Computed values

At the LAK level, a (0001) slab of α-quartz SiO2 (5.5 Å film) shows an ionization energy of 8.62 eV. In the lab, SiO2 (amorphous) shows an ionisation energy of 9.4 eV.
At the rVV10 level, a 2D sheet of 2H-SnS2 in P-3m1 (4 layers) shows an ionization energy of 6.72 eV. In the lab, SnS2 (P-3m1) shows an ionisation energy of 6.44 eV (single crystal, 300 K, slight surface contamination, possible band bending, XPS).
At the DFT-LDA level, the (010) surface of Fe2SbAsS2 in Pc (11.6 Å film) (remark: doubtful) shows an ionization energy of 4.91 eV.
According to GGA-PBE, a sheet of ScGe2SbSe5 (remark: doubtful) has an ionization energy of 6.18 eV.